Pb₃S₂Se [No. 139], substitutional Cl on the S site (Cl_S), on 1 of 10 sublattice sites by DFT-PBE => substitutional energy -0.29 eV